Computed values

r2SCAN+rVV10 predicts that the reaction aniline → NHPh* + H* (by N-H scission, opening one of the surface's Si-O bonds) on a-SiO2 with 4.1 F/nm² (1.45 nm² cell) (remark: one patch of a glass that a learned potential made; the slab has a lower form) has a H-O distance at the transition state (a bond that the reaction forms) of 1.48 Å, a N-Si distance at the transition state (a bond that the reaction forms) of 1.84 Å, a N-H distance at the transition state (a bond that the reaction breaks) of 1.10 Å, a O-Si distance at the transition state (a bond that the reaction breaks) of 2.42 Å and a lower bound on the transition state's imaginary frequency of 269 cm-1.